DFT results

compound & system & theory & remark & mean Born effective charge of Si [e] & mean Born effective charge of Hf [e] & mean Born effective charge of Zr [e] & mean Born effective charge of O [e] \\
\hline
Si-doped tetragonal Hf0.5Zr0.5O2 (P42/nmc) with 6.25% of the cation sites substituted & film constrained in plane to the (111) net of the polar phase, biaxially strained by +3%, own lowest-energy orientation, alloy modeled by one Hf15Zr15Si2O64 SQS & r2SCAN+rVV10 & the tetragonal cell is distorted, and is tetragonal only on average & 3.79 & 5.20 & 5.30 & -2.58 \\